Compound; Symmetry; System; Theory; Remark; Result
Pt2AgB; P21/m; -; PET-OMat-S (machine-learned potential); without LO-TO splitting; highest zone-center phonon frequency 576 cm⁻¹
RhCu2Al3; P4/mmm; -; TM; doubtful: it includes the strain energy of another functional's geometry; formation energy -0.5 eV per atom
L12 Pt3In; -; substitutional Ge on the Pt site (Ge_Pt), substitution level 1/24; r2SCAN+SOC; doubtful: it includes the strain energy of another functional's geometry; substitution energy -0.1 eV
Ta3V3Rh2; R32; -; MACE-MPA-0 (machine-learned potential); -; bulk modulus 219 GPa